Relaxed structures from a DFT study of O3 adsorbed on Ir(111) precovered with 2.9 CH2CHCH2 per nm²

They can include metastable forms and reference structures, such as a clean host or a free molecule. Learned potentials proposed many of the starting structures, and made any amorphous part.

A slab (C9H15Ir96O3), relaxed in rev-vdW-DF2 with the first 64 atoms held:
123
Lattice="10.9144 0 0 -5.4572 9.4522 0 0 0 30" pbc="T T F"
Ir 1.364 0.788 6
Ir 4.093 0.788 6
Ir 6.822 0.788 6
Ir 9.55 0.788 6
Ir 0 3.151 6
Ir 2.729 3.151 6
Ir 5.457 3.151 6
Ir 8.186 3.151 6
Ir -1.364 5.514 6
Ir 1.364 5.514 6
Ir 4.093 5.514 6
Ir 6.822 5.514 6
Ir -2.729 7.877 6
Ir 0 7.877 6
Ir 2.729 7.877 6
Ir 5.457 7.877 6
Ir 0 0 8.228
Ir 2.729 0 8.228
Ir 5.457 0 8.228
Ir 8.186 0 8.228
Ir -1.364 2.363 8.228
Ir 1.364 2.363 8.228
Ir 4.093 2.363 8.228
Ir 6.822 2.363 8.228
Ir -2.729 4.726 8.228
Ir 0 4.726 8.228
Ir 2.729 4.726 8.228
Ir 5.457 4.726 8.228
Ir -4.093 7.089 8.228
Ir -1.364 7.089 8.228
Ir 1.364 7.089 8.228
Ir 4.093 7.089 8.228
Ir 0 1.575 10.456
Ir 2.729 1.575 10.456
Ir 5.457 1.575 10.456
Ir 8.186 1.575 10.456
Ir -1.364 3.938 10.456
Ir 1.364 3.938 10.456
Ir 4.093 3.938 10.456
Ir 6.822 3.938 10.456
Ir -2.729 6.301 10.456
Ir 0 6.301 10.456
Ir 2.729 6.301 10.456
Ir 5.457 6.301 10.456
Ir -4.093 8.665 10.456
Ir -1.364 8.665 10.456
Ir 1.364 8.665 10.456
Ir 4.093 8.665 10.456
Ir 1.364 0.788 12.684
Ir 4.093 0.788 12.684
Ir 6.822 0.788 12.684
Ir 9.55 0.788 12.684
Ir 0 3.151 12.684
Ir 2.729 3.151 12.684
Ir 5.457 3.151 12.684
Ir 8.186 3.151 12.684
Ir -1.364 5.514 12.684
Ir 1.364 5.514 12.684
Ir 4.093 5.514 12.684
Ir 6.822 5.514 12.684
Ir -2.729 7.877 12.684
Ir 0 7.877 12.684
Ir 2.729 7.877 12.684
Ir 5.457 7.877 12.684
Ir 2.732 0 14.88
Ir 5.468 0.019 14.923
Ir 1.351 2.349 14.914
Ir -1.35 2.35 14.904
Ir 4.103 2.36 14.896
Ir 6.818 2.363 14.918
Ir 0.01 4.738 14.905
Ir 2.739 4.733 14.915
Ir 5.464 4.716 14.893
Ir 8.186 4.712 14.904
Ir -1.334 7.077 14.922
Ir 1.372 7.08 14.912
Ir 4.087 7.09 14.926
Ir 6.818 7.087 14.895
Ir 2.738 9.442 14.901
Ir 5.449 9.449 14.912
Ir 8.202 1.56 17.046
Ir -1.363 3.931 17.045
Ir 1.38 3.911 17.045
Ir 1.375 8.679 17.048
Ir 2.739 1.555 17.058
Ir 4.075 3.934 17.057
Ir -2.746 6.298 17.064
Ir 5.477 6.293 17.06
Ir -4.049 8.632 17.053
Ir -1.378 8.666 17.064
Ir 6.848 3.945 17.171
Ir 2.744 6.276 17.174
Ir 4.095 8.662 17.16
Ir 0.023 1.579 17.291
Ir 5.454 1.553 17.261
Ir -0.022 6.296 17.283
C 0.021 0.516 19.291
C 5.469 2.761 19.287
C 6.618 3.671 19.274
C 2.297 6.181 19.263
C 0.928 6.722 19.301
C 4.382 8.985 19.257
C 5.561 1.344 19.411
C -0.145 1.923 19.429
C -0.248 5.929 19.416
H 1.027 0.125 19.498
H 4.475 3.205 19.46
H 0.832 7.795 19.512
H 2.359 5.14 19.609
H 6.528 0.929 19.718
H -1.133 2.309 19.699
H 7.535 3.226 19.685
H 6.408 4.65 19.722
H -0.135 4.871 19.668
H 4.671 8.026 19.706
H 3.442 9.361 19.687
H 4.683 0.814 19.792
H 0.706 2.5 19.806
H -1.163 6.395 19.79
H 3.026 6.809 19.787
O 2.589 3.17 21.141
O 2.731 0.946 21.168
O 2.711 2.066 21.847

A slab (C9H15Ir96O3), relaxed in rev-vdW-DF2 with the first 64 atoms held:
123
Lattice="10.9144 0 0 -5.4572 9.4522 0 0 0 30" pbc="T T F"
Ir 1.364 0.788 6
Ir 4.093 0.788 6
Ir 6.822 0.788 6
Ir 9.55 0.788 6
Ir 0 3.151 6
Ir 2.729 3.151 6
Ir 5.457 3.151 6
Ir 8.186 3.151 6
Ir -1.364 5.514 6
Ir 1.364 5.514 6
Ir 4.093 5.514 6
Ir 6.822 5.514 6
Ir -2.729 7.877 6
Ir 0 7.877 6
Ir 2.729 7.877 6
Ir 5.457 7.877 6
Ir 0 0 8.228
Ir 2.729 0 8.228
Ir 5.457 0 8.228
Ir 8.186 0 8.228
Ir -1.364 2.363 8.228
Ir 1.364 2.363 8.228
Ir 4.093 2.363 8.228
Ir 6.822 2.363 8.228
Ir -2.729 4.726 8.228
Ir 0 4.726 8.228
Ir 2.729 4.726 8.228
Ir 5.457 4.726 8.228
Ir -4.093 7.089 8.228
Ir -1.364 7.089 8.228
Ir 1.364 7.089 8.228
Ir 4.093 7.089 8.228
Ir 0 1.575 10.456
Ir 2.729 1.575 10.456
Ir 5.457 1.575 10.456
Ir 8.186 1.575 10.456
Ir -1.364 3.938 10.456
Ir 1.364 3.938 10.456
Ir 4.093 3.938 10.456
Ir 6.822 3.938 10.456
Ir -2.729 6.301 10.456
Ir 0 6.301 10.456
Ir 2.729 6.301 10.456
Ir 5.457 6.301 10.456
Ir -4.093 8.665 10.456
Ir -1.364 8.665 10.456
Ir 1.364 8.665 10.456
Ir 4.093 8.665 10.456
Ir 1.364 0.788 12.684
Ir 4.093 0.788 12.684
Ir 6.822 0.788 12.684
Ir 9.55 0.788 12.684
Ir 0 3.151 12.684
Ir 2.729 3.151 12.684
Ir 5.457 3.151 12.684
Ir 8.186 3.151 12.684
Ir -1.364 5.514 12.684
Ir 1.364 5.514 12.684
Ir 4.093 5.514 12.684
Ir 6.822 5.514 12.684
Ir -2.729 7.877 12.684
Ir 0 7.877 12.684
Ir 2.729 7.877 12.684
Ir 5.457 7.877 12.684
Ir 2.747 0.001 14.92
Ir 8.194 0.006 14.908
Ir -1.363 2.37 14.919
Ir 1.387 2.355 14.919
Ir 4.092 2.356 14.9
Ir 6.832 2.355 14.906
Ir -2.713 4.723 14.895
Ir -0.012 4.711 14.926
Ir 2.738 4.732 14.899
Ir 5.466 4.734 14.914
Ir -1.358 7.096 14.91
Ir 1.379 7.085 14.907
Ir 4.092 7.077 14.91
Ir 6.808 7.073 14.916
Ir -5.445 9.446 14.879
Ir -0.006 9.443 14.897
Ir 5.491 1.585 17.05
Ir 4.098 3.92 17.048
Ir 6.818 3.945 17.046
Ir 4.109 8.692 17.046
Ir 0.034 1.544 17.051
Ir 1.386 3.943 17.056
Ir -2.705 6.309 17.054
Ir 0.018 6.307 17.065
Ir -4.108 8.654 17.054
Ir 1.374 8.667 17.062
Ir 8.202 1.55 17.178
Ir 2.724 6.29 17.171
Ir -1.348 8.64 17.177
Ir 2.737 1.584 17.293
Ir -1.346 3.947 17.267
Ir 5.481 6.302 17.309
C 3.722 0.976 19.309
C 8.383 1.895 19.277
C 8.631 3.344 19.303
C 3.131 6.295 19.271
C 4.521 6.784 19.306
C -1.502 8.978 19.279
C 2.443 1.59 19.437
C -0.999 3.947 19.411
C 5.666 5.947 19.441
H 4.598 1.611 19.506
H 7.759 3.98 19.501
H 4.653 7.856 19.507
H 1.593 0.958 19.716
H 9.222 1.303 19.666
H -0.152 3.307 19.678
H 5.507 4.898 19.712
H 3.021 5.276 19.666
H 2.418 6.985 19.74
H -2.345 8.389 19.669
H -0.554 8.684 19.746
H 7.438 1.618 19.762
H 2.404 2.609 19.831
H -0.93 4.97 19.787
H 6.589 6.384 19.831
O 5.297 2.999 21.561
O 5.289 2.791 22.86
O 6.177 1.981 23.326

A slab (C9H15Ir96), relaxed in rev-vdW-DF2 with the first 64 atoms held:
120
Lattice="10.9144 0 0 -5.4572 9.4522 0 0 0 30" pbc="T T F"
Ir 1.364 0.788 6
Ir 4.093 0.788 6
Ir 6.822 0.788 6
Ir 9.55 0.788 6
Ir 0 3.151 6
Ir 2.729 3.151 6
Ir 5.457 3.151 6
Ir 8.186 3.151 6
Ir -1.364 5.514 6
Ir 1.364 5.514 6
Ir 4.093 5.514 6
Ir 6.822 5.514 6
Ir -2.729 7.877 6
Ir 0 7.877 6
Ir 2.729 7.877 6
Ir 5.457 7.877 6
Ir 0 0 8.228
Ir 2.729 0 8.228
Ir 5.457 0 8.228
Ir 8.186 0 8.228
Ir -1.364 2.363 8.228
Ir 1.364 2.363 8.228
Ir 4.093 2.363 8.228
Ir 6.822 2.363 8.228
Ir -2.729 4.726 8.228
Ir 0 4.726 8.228
Ir 2.729 4.726 8.228
Ir 5.457 4.726 8.228
Ir -4.093 7.089 8.228
Ir -1.364 7.089 8.228
Ir 1.364 7.089 8.228
Ir 4.093 7.089 8.228
Ir 0 1.575 10.456
Ir 2.729 1.575 10.456
Ir 5.457 1.575 10.456
Ir 8.186 1.575 10.456
Ir -1.364 3.938 10.456
Ir 1.364 3.938 10.456
Ir 4.093 3.938 10.456
Ir 6.822 3.938 10.456
Ir -2.729 6.301 10.456
Ir 0 6.301 10.456
Ir 2.729 6.301 10.456
Ir 5.457 6.301 10.456
Ir -4.093 8.665 10.456
Ir -1.364 8.665 10.456
Ir 1.364 8.665 10.456
Ir 4.093 8.665 10.456
Ir 1.364 0.788 12.684
Ir 4.093 0.788 12.684
Ir 6.822 0.788 12.684
Ir 9.55 0.788 12.684
Ir 0 3.151 12.684
Ir 2.729 3.151 12.684
Ir 5.457 3.151 12.684
Ir 8.186 3.151 12.684
Ir -1.364 5.514 12.684
Ir 1.364 5.514 12.684
Ir 4.093 5.514 12.684
Ir 6.822 5.514 12.684
Ir -2.729 7.877 12.684
Ir 0 7.877 12.684
Ir 2.729 7.877 12.684
Ir 5.457 7.877 12.684
Ir 1.358 2.359 14.879
Ir 4.1 2.357 14.891
Ir 6.834 2.358 14.895
Ir 9.543 2.362 14.928
Ir -2.72 4.722 14.892
Ir -0.006 4.725 14.935
Ir 2.735 4.741 14.895
Ir 5.473 4.747 14.937
Ir -1.35 7.082 14.886
Ir 1.376 7.088 14.921
Ir 4.093 7.078 14.917
Ir 6.817 7.085 14.924
Ir -2.736 9.433 14.903
Ir 0.016 9.44 14.895
Ir 5.452 9.43 14.895
Ir 8.19 0.005 14.952
Ir 1.396 3.878 17.044
Ir -1.373 8.663 17.043
Ir 0.046 1.55 17.055
Ir 2.737 1.568 17.07
Ir 5.44 1.572 17.056
Ir 4.097 3.897 17.063
Ir 6.813 3.931 17.057
Ir 2.731 6.239 17.142
Ir -2.674 6.29 17.051
Ir 4.083 8.652 17.055
Ir 8.201 1.544 17.192
Ir -1.325 3.942 17.181
Ir 0.01 6.312 17.183
Ir -4.065 8.665 17.166
Ir 1.327 8.68 17.157
Ir 5.482 6.277 17.271
C 2.128 6.051 19.183
C 0.798 6.73 19.169
C 0.939 8.215 19.204
C 8.27 1.617 19.337
C 8.317 3.049 19.279
C -1.402 3.849 19.321
C 5.512 7.45 19.281
C -4.273 8.389 19.267
H 7.351 3.574 19.375
C 5.651 6.037 19.408
H 2.079 4.995 19.491
H 4.516 7.884 19.454
H 0.039 8.738 19.56
H 9.174 1.124 19.714
H 7.338 1.197 19.723
H -0.508 3.348 19.711
H -1.537 4.865 19.706
H 6.637 5.666 19.705
H -3.342 7.966 19.668
H -4.501 9.362 19.72
H 4.813 5.451 19.793
H 0.023 6.3 19.827
H 2.881 6.579 19.794
H 1.825 8.55 19.769
